Computed values

According to rev-vdW-DF2, RhCl(CO)2 adsorbed on a MnP-type RhSi(011) slab (axes b < a < c), Si-terminated and precovered with 7.6 Cl per nm² (1.58 nm² cell) (remark: the layer rearranges into a higher form than its reference, and a lower one may exist; an adsorbed state may be short-lived) has a smallest bond length between Rh of the adsorbate and Si of the surface of 2.31 Å, a shortest rhodium-rhodium bond from adsorbate to surface of 2.69 Å, a smallest bond length between C of the adsorbate and Rh of the surface of 2.10 Å, a smallest bond length between Cl of the adsorbate and Si of the surface of 2.14 Å, a longest Rh-C bond length in the adsorbate of 2.00 Å and a longest C-O bond length in the adsorbate of 1.17 Å.